Calculated properties

r2SCAN predicts that zirconium nitride in No. 225 (compressed along the [110] axis, cell otherwise free to relax) (remark: past the first instability in r2SCAN) has a lateral strain in the [001] direction at 30% axial compression of 2.6 %. r2SCAN predicts that zirconium in No. 194 (tensile loading in the [21̄1̄0] direction, uniaxial stress state) has a lateral strain ε_lat normal to the plane containing the load axis and [0001] at 1% longitudinal tensile strain of -0.3 %, a lateral strain ε_lat normal to the plane containing the load axis and [0001] at 2.5% longitudinal tensile strain of -0.8 %, a lateral strain ε_lat normal to the plane containing the load axis and [0001] at 3.8% longitudinal tensile strain of -1.3 %, a lateral strain ε_lat normal to the plane containing the load axis and [0001] at 4.4% longitudinal tensile strain of -1.5 %, a lateral strain ε_lat normal to the plane containing the load axis and [0001] at 5% longitudinal tensile strain of -1.8 % and a lateral strain ε_lat normal to the plane containing the load axis and [0001] at 5.3% longitudinal tensile strain of -2.0 %. r2SCAN predicts that indium arsenide in No. 216 (compressed along the [110] axis, cell otherwise free to relax) has a lateral strain in the [001] direction at 0.8% axial compression of 0.4 %, a lateral strain in the [001] direction at 2% axial compression of 1.1 %, a lateral strain in the [001] direction at 4% axial compression of 2.1 %, a lateral strain in the [001] direction at 6% axial compression of 3.1 %, a lateral strain in the [001] direction at 8% axial compression of 4.0 % and a lateral strain in the [001] direction at 10% axial compression of 5.0 %. r2SCAN gives LiF in Fm-3m (in tension along [100], other stresses relaxed) a lateral strain ε_lat normal to the plane containing the load axis and [010] at 1% longitudinal tensile strain of -0.2 %, a lateral strain ε_lat normal to the plane containing the load axis and [010] at 2.5% longitudinal tensile strain of -0.6 %, a lateral strain ε_lat normal to the plane containing the load axis and [010] at 5% longitudinal tensile strain of -1.2 % and a lateral strain ε_lat normal to the plane containing the load axis and [010] at 7.5% longitudinal tensile strain of -1.6 %. r2SCAN predicts that zirconia in No. 29 (polar orthorhombic phase (b < c < a), tension in the [001] direction, other stresses zero) has a lateral strain ε_lat normal to the plane containing the load axis and [100] at 8.8% longitudinal tensile strain of -3.4 % and a lateral strain ε_lat normal to the plane containing the load axis and [100] at 10% longitudinal tensile strain of -5.0 %. r2SCAN gives potassium tantalate in No. 221 (cubic perovskite, uniaxial tension along [100], lateral stresses relaxed) (remark: past the first instability in r2SCAN) a lateral strain ε_lat normal to the plane containing the load axis and [010] at 15% longitudinal tensile strain of -1.7 %, a lateral strain ε_lat normal to the plane containing the load axis and [010] at 17.5% longitudinal tensile strain of -1.9 %, a lateral strain ε_lat normal to the plane containing the load axis and [010] at 20% longitudinal tensile strain of -2.1 %, a lateral strain ε_lat normal to the plane containing the load axis and [010] at 22.5% longitudinal tensile strain of -2.2 %, a lateral strain ε_lat normal to the plane containing the load axis and [010] at 25% longitudinal tensile strain of -2.4 % and a lateral strain ε_lat normal to the plane containing the load axis and [010] at 27.5% longitudinal tensile strain of -2.5 %. r2SCAN gives an ordered alloy with Li substituting for 1 of 16 Ru atoms in ruthenium in No. 194 (neutral Ru₁₅Li supercell, space group P6̄m2, uniaxial tension along [0001], all other stress components relaxed) (remark: run without spin, though a magnetic state lies lower at the highest stress) a lateral strain in the [21̄1̄0] direction at 1% elongation of -0.2 %, a lateral strain in the [21̄1̄0] direction at 2.5% elongation of -0.6 %, a lateral strain in the [21̄1̄0] direction at 5% elongation of -1.1 %, a lateral strain in the [21̄1̄0] direction at 7.5% elongation of -1.5 %, a lateral strain in the [21̄1̄0] direction at 10% elongation of -1.9 % and a lateral strain in the [21̄1̄0] direction at 12.5% elongation of -2.3 %. r2SCAN gives zinc selenide in No. 216 (tensile loading in the [111] direction, uniaxial stress state) a lateral strain ε_lat normal to the plane containing the load axis and [11̄0] at 1% longitudinal tensile strain of -0.2 %, a lateral strain ε_lat normal to the plane containing the load axis and [11̄0] at 2.5% longitudinal tensile strain of -0.6 %, a lateral strain ε_lat normal to the plane containing the load axis and [11̄0] at 5% longitudinal tensile strain of -1.0 %, a lateral strain ε_lat normal to the plane containing the load axis and [11̄0] at 7.5% longitudinal tensile strain of -1.5 %, a lateral strain ε_lat normal to the plane containing the load axis and [11̄0] at 10% longitudinal tensile strain of -1.8 % and a lateral strain ε_lat normal to the plane containing the load axis and [11̄0] at 12.5% longitudinal tensile strain of -2.0 %. r2SCAN predicts that ruthenium monosilicide in No. 221 ([100] tensile test under a steady hydrostatic tensile preload of 2 GPa, otherwise free to deform, stress and strain zeroed after preloading) (remark: past the first instability in r2SCAN) has a lateral strain ε_lat normal to the plane containing the load axis and [010] at 8.8% longitudinal tensile strain of -1.9 %, a lateral strain ε_lat normal to the plane containing the load axis and [010] at 10% longitudinal tensile strain of -2.3 %, a lateral strain ε_lat normal to the plane containing the load axis and [010] at 10.9% longitudinal tensile strain of -2.6 %, a lateral strain ε_lat normal to the plane containing the load axis and [010] at 12.5% longitudinal tensile strain of -3.2 % and a lateral strain ε_lat normal to the plane containing the load axis and [010] at 15% longitudinal tensile strain of -4.2 %. r2SCAN predicts that indium phosphide in No. 216 (uniaxial tension along [100] superimposed on a constant hydrostatic pressure of 4 GPa, other stress components relaxed, stress and strain relative to the hydrostatic state) (remark: past the first instability in r2SCAN) has a lateral strain ε_lat normal to the plane containing the load axis and [010] at 25% longitudinal tensile strain of -6.9 %. r2SCAN predicts that HfN in Fm-3m (in tension along [110], other stresses relaxed) has a lateral strain in the [001] direction at 15% elongation of -2.3 % and a lateral strain in the [001] direction at 17.5% elongation of -2.8 %. r2SCAN predicts that scandium trialuminide in No. 221 (L12-ordered, fully relaxed [211] tensile test) has a lateral strain ε_lat normal to the plane containing the load axis and [011̄] at 1% longitudinal tensile strain of -0.2 %, a lateral strain ε_lat normal to the plane containing the load axis and [011̄] at 2.5% longitudinal tensile strain of -0.4 %, a lateral strain ε_lat normal to the plane containing the load axis and [011̄] at 5% longitudinal tensile strain of -0.8 %, a lateral strain ε_lat normal to the plane containing the load axis and [011̄] at 7.5% longitudinal tensile strain of -1.3 %, a lateral strain ε_lat normal to the plane containing the load axis and [011̄] at 10% longitudinal tensile strain of -1.9 % and a lateral strain ε_lat normal to the plane containing the load axis and [011̄] at 12.5% longitudinal tensile strain of -2.5 %. r2SCAN predicts that cobalt monosilicide in No. 198 (B20 structure, uniaxial tension along [110]) has a lateral strain ε_lat normal to the plane containing the load axis and [001] at 1% longitudinal tensile strain of -0.2 %, a lateral strain ε_lat normal to the plane containing the load axis and [001] at 2.5% longitudinal tensile strain of -0.6 %, a lateral strain ε_lat normal to the plane containing the load axis and [001] at 5% longitudinal tensile strain of -1.2 %, a lateral strain ε_lat normal to the plane containing the load axis and [001] at 7.5% longitudinal tensile strain of -1.7 %, a lateral strain ε_lat normal to the plane containing the load axis and [001] at 10% longitudinal tensile strain of -2.3 % and a lateral strain ε_lat normal to the plane containing the load axis and [001] at 12.5% longitudinal tensile strain of -3.1 %. r2SCAN gives boron arsenide in No. 216 (uniaxial tension along [111] superimposed on a constant hydrostatic pressure of 4 GPa, other stress components relaxed, stress and strain relative to the hydrostatic state) a lateral strain in the [11̄0] direction at 15% elongation of -0.8 %, a lateral strain in the [11̄0] direction at 17.5% elongation of -0.9 % and a lateral strain in the [11̄0] direction at 20% elongation of -0.9 %. r2SCAN gives GeTe in R3m (polar rhombohedral structure, in tension along [2-1-10], other stresses relaxed) a lateral strain ε_lat normal to the plane containing the load axis and [011̄0] at 1% longitudinal tensile strain of -0.4 % and a lateral strain ε_lat normal to the plane containing the load axis and [011̄0] at 2.5% longitudinal tensile strain of -1.0 %. r2SCAN gives zirconium trialuminide in No. 139 (DO₂₃, stretched along [001] with transverse and shear stresses relaxed) (remark: past the first instability in r2SCAN) a lateral strain ε_lat normal to the plane containing the load axis and [100] at 15% longitudinal tensile strain of -1.5 %, a lateral strain ε_lat normal to the plane containing the load axis and [100] at 17.5% longitudinal tensile strain of -1.9 %, a lateral strain ε_lat normal to the plane containing the load axis and [100] at 20% longitudinal tensile strain of -2.3 % and a lateral strain ε_lat normal to the plane containing the load axis and [100] at 22.5% longitudinal tensile strain of -3.0 %. r2SCAN gives an ordered alloy with Si substituting for 1 of 16 Mo atoms in molybdenum in No. 229 (Mo₁₅Si (Pm-3m), neutral cell, [100] uniaxial tension with lateral and shear stresses relaxed) a lateral strain ε_lat normal to the plane containing the load axis and [010] at 1% longitudinal tensile strain of -0.3 %, a lateral strain ε_lat normal to the plane containing the load axis and [010] at 2.5% longitudinal tensile strain of -0.7 %, a lateral strain ε_lat normal to the plane containing the load axis and [010] at 5% longitudinal tensile strain of -1.3 %, a lateral strain ε_lat normal to the plane containing the load axis and [010] at 7.5% longitudinal tensile strain of -2.0 %, a lateral strain ε_lat normal to the plane containing the load axis and [010] at 10% longitudinal tensile strain of -2.8 % and a lateral strain ε_lat normal to the plane containing the load axis and [010] at 12.5% longitudinal tensile strain of -3.6 %. r2SCAN predicts that beryllium selenide in No. 216 (tensile loading in the [100] direction, uniaxial stress state) has a lateral strain in the [010] direction at 1% elongation of -0.3 %, a lateral strain in the [010] direction at 2.5% elongation of -0.7 %, a lateral strain in the [010] direction at 5% elongation of -1.3 %, a lateral strain in the [010] direction at 7.5% elongation of -1.8 %, a lateral strain in the [010] direction at 10% elongation of -2.2 % and a lateral strain in the [010] direction at 12.5% elongation of -2.6 %. r2SCAN predicts that vanadium in No. 229 (tensile loading in the [100] direction, uniaxial stress state) (remark: past the first instability in r2SCAN) has a lateral strain ε_lat normal to the plane containing the load axis and [010] at 20% longitudinal tensile strain of -6.1 %. r2SCAN predicts that niobium trialuminide in No. 139 (D022 structure, [001] tensile loading, all other stress components relaxed to zero) has a lateral strain in the [100] direction at 15% elongation of -1.1 %. r2SCAN gives silica in No. 92 (low-cristobalite structure, pulled along [001], all other stress components zero) (remark: past the peak, where the crystal may have given way; past the first instability in r2SCAN) a lateral strain ε_lat normal to the plane containing the load axis and [100] at 52.5% longitudinal tensile strain of -8.3 %. r2SCAN gives molybdenum disilicide in No. 180 (C40 crystal, stretched in the [0001] direction, cell otherwise free to relax) (remark: treated as a metal, though r2SCAN gives it a small gap; past the first instability in r2SCAN) a lateral strain ε_lat normal to the plane containing the load axis and [21̄1̄0] at 30% longitudinal tensile strain of -3.6 % and a lateral strain ε_lat normal to the plane containing the load axis and [21̄1̄0] at 32.5% longitudinal tensile strain of -3.7 %. r2SCAN gives boron nitride in No. 186 (wurtzite, uniaxial tension along [21̄1̄0], all other stress components relaxed) (remark: past the first instability in r2SCAN) a lateral strain ε_lat normal to the plane containing the load axis and [0001] at 17.5% longitudinal tensile strain of -2.1 %, a lateral strain ε_lat normal to the plane containing the load axis and [0001] at 20% longitudinal tensile strain of -2.3 %, a lateral strain ε_lat normal to the plane containing the load axis and [0001] at 22.5% longitudinal tensile strain of -2.5 %, a lateral strain ε_lat normal to the plane containing the load axis and [0001] at 25% longitudinal tensile strain of -2.7 % and a lateral strain ε_lat normal to the plane containing the load axis and [0001] at 27.5% longitudinal tensile strain of -2.9 %. r2SCAN predicts that BeCu in No. 221 (tensile loading in the [111] direction, uniaxial stress state) (remark: past the first instability in r2SCAN) has a lateral strain in the [11̄0] direction at 12.5% elongation of -2.1 %, a lateral strain in the [11̄0] direction at 15% elongation of -2.5 %, a lateral strain in the [11̄0] direction at 17.5% elongation of -3.1 %, a lateral strain in the [11̄0] direction at 20% elongation of -3.5 %, a lateral strain in the [11̄0] direction at 22.5% elongation of -4.0 % and a lateral strain in the [11̄0] direction at 25% elongation of -4.5 %. r2SCAN predicts that zinc telluride in No. 216 (tensile loading in the [100] direction, uniaxial stress state) (remark: past the first instability in r2SCAN) has a lateral strain in the [010] direction at 45% elongation of -8.4 % and a lateral strain in the [010] direction at 47.5% elongation of -9.5 %. r2SCAN gives an ordered alloy with W substituting for 1 of 8 Ti atoms in titanium nitride in No. 225 (neutral Ti7WN8 cell of symmetry Fm-3m, in tension along [100], other stresses relaxed) a lateral strain in the [010] direction at 13.6% elongation of -2.0 %, a lateral strain in the [010] direction at 15% elongation of -2.2 % and a lateral strain in the [010] direction at 17.5% elongation of -2.5 %. r2SCAN predicts that an ordered alloy with C substituting for 1 of 8 N atoms in aluminum nitride in No. 186 (wurtzite-derived Al₈N₇C supercell, neutral, Cm, under [0001] uniaxial tension, remaining stresses fully relaxed) (remark: the structure may change to another form before the highest stress; the cell distorts with no load, and only one orientation of that was followed) has a lateral strain in the [112̄0] direction at 5.9% elongation of -1.9 %, a lateral strain in the [112̄0] direction at 8.4% elongation of -2.2 %, a lateral strain in the [112̄0] direction at 10.9% elongation of -2.4 %, a lateral strain in the [112̄0] direction at 13.4% elongation of -2.5 % and a lateral strain in the [112̄0] direction at 15.9% elongation of -2.6 %. r²SCAN+rVV10 predicts that phosphorus in No. 64 (A17 type, a < c < b, [001] tensile loading with all other stress components relaxed) has a lateral strain ε_lat normal to the plane containing the load axis and [100] at 15% longitudinal tensile strain of 0.3 %, a lateral strain ε_lat normal to the plane containing the load axis and [100] at 17.5% longitudinal tensile strain of -0.1 %, a lateral strain ε_lat normal to the plane containing the load axis and [100] at 20% longitudinal tensile strain of -0.7 %, a lateral strain ε_lat normal to the plane containing the load axis and [100] at 22.5% longitudinal tensile strain of -1.7 %, a lateral strain ε_lat normal to the plane containing the load axis and [100] at 25% longitudinal tensile strain of -2.9 % and a lateral strain ε_lat normal to the plane containing the load axis and [100] at 27.5% longitudinal tensile strain of -5.1 %. r2SCAN gives an ordered alloy with N substituting for 1 of 8 As atoms in gallium arsenide in No. 216 (neutral Ga₈As₇N supercell, space group F4̄3m, uniaxial tension along [111], all other stress components relaxed) (remark: the structure may change to another form before the highest stress) a lateral strain ε_lat normal to the plane containing the load axis and [11̄0] at 6.6% longitudinal tensile strain of -0.7 %, a lateral strain ε_lat normal to the plane containing the load axis and [11̄0] at 9.1% longitudinal tensile strain of -0.9 %, a lateral strain ε_lat normal to the plane containing the load axis and [11̄0] at 11.6% longitudinal tensile strain of -1.1 %, a lateral strain ε_lat normal to the plane containing the load axis and [11̄0] at 14.1% longitudinal tensile strain of -1.2 %, a lateral strain ε_lat normal to the plane containing the load axis and [11̄0] at 16.6% longitudinal tensile strain of -1.4 % and a lateral strain ε_lat normal to the plane containing the load axis and [11̄0] at 19.1% longitudinal tensile strain of -1.4 %. r2SCAN gives chromium disilicide in No. 180 (C40 crystal, stretched in the [21̄1̄0] direction, cell otherwise free to relax) a lateral strain in the [0001] direction at 15% elongation of -3.3 %, a lateral strain in the [0001] direction at 17.5% elongation of -4.0 %, a lateral strain in the [0001] direction at 20% elongation of -4.8 % and a lateral strain in the [0001] direction at 22.5% elongation of -6.0 %. r2SCAN gives an ordered alloy with Ag on 1 of 16 Cu sites in Cu in Fm-3m (neutral Cu15Ag cell of symmetry Im-3m, in tension along [110], other stresses relaxed) a lateral strain ε_lat normal to the plane containing the load axis and [001] at 8.8% longitudinal tensile strain of 2.0 % and a lateral strain ε_lat normal to the plane containing the load axis and [001] at 10% longitudinal tensile strain of 2.6 %.